HSE06 gives monoclinic Cu<sub>2</sub>CdSiTe<sub>2</sub>Se<sub>2</sub> (C2) a calculated E<sub>gap</sub> of 1.36 eV.